Computed values

In2 Ni2 O5 (space group P-1) | r2SCAN+U (remark: the magnetic order is undecided) | magnetization M: 0.11 μ_B/atom
Cu3 Ir2 Li2 Na1 O12 (space group Pn-3) | r2SCAN+U | magnetization M: 0.00 μ_B/atom
MgTi3O4 (space group Cm) | r2SCAN+U (remark: the magnetic order is undecided) | magnetization M: 0.05 μ_B/atom
NbIn5Al (space group P4/mmm) | r²SCAN | magnetization M: 0.00 μ_B/atom